Calculated properties

We ran r2SCAN+rVV10 on MgGaAlSe$_{4}$ [No. 82] and found that its mass-specific isochoric heat capacity at 298 K is 0.366 J/g·K. We ran r2SCAN+U on YMnGeO$_{5}$ [No. 2] and found that its mass-specific isochoric heat capacity at 298 K is 0.502 J/g·K. When NaTiO(PO$_{4}$) [No. 14] is calculated with r2SCAN, the mass-specific isochoric heat capacity at 298 K is 0.750 J/g·K. When AgZn2F5 [Cmcm] is calculated with r2SCAN, the mass-specific isochoric heat capacity at 298 K is 0.530 J/g·K. We ran r2SCAN on Ba$_{5}$Ir$_{2}$O$_{9}$ [No. 150] and found that its mass-specific isochoric heat capacity at 298 K is 0.277 J/g·K. When Ba$_{6}$Sc$_{2}$Al$_{4}$O$_{15}$ [No. 13] is calculated with r2SCAN, the mass-specific isochoric heat capacity at 298 K is 0.418 J/g·K. We ran r2SCAN on Cs$_{2}$HgF$_{4}$ [No. 139] and found that its mass-specific isochoric heat capacity at 298 K is 0.306 J/g·K. When monoclinic KYW is calculated with r2SCAN, the mass-specific isochoric heat capacity at 298 K is 0.361 J/g·K. We ran r2SCAN on Ag$_{2}$BeSnS$_{4}$ [No. 121] and found that its mass-specific isochoric heat capacity at 298 K is 0.375 J/g·K. We ran r2SCAN on α-barium pentafluoroaluminate and found that its mass-specific isochoric heat capacity at 298 K is 0.548 J/g·K. When NaCr$_{3}$O$_{8}$ [No. 12] is calculated with r2SCAN+U, the mass-specific isochoric heat capacity at 298 K is 0.698 J/g·K. We ran r2SCAN on LaAsO4 [I41/a] and found that its mass-specific isochoric heat capacity at 298 K is 0.403 J/g·K. When LaAgOSe [P4/nmm] is calculated with r2SCAN, the mass-specific isochoric heat capacity at 298 K is 0.270 J/g·K. When nickel pyrovanadate [No. 14] is calculated with r2SCAN+U, the mass-specific isochoric heat capacity at 298 K is 0.602 J/g·K. When calcium ferrite [No. 63] is calculated with r2SCAN+U, the mass-specific isochoric heat capacity at 298 K is 0.641 J/g·K. We ran r2SCAN on CsLiSO3·2H2O [Cm] and found that its mass-specific isochoric heat capacity at 298 K is 0.684 J/g·K.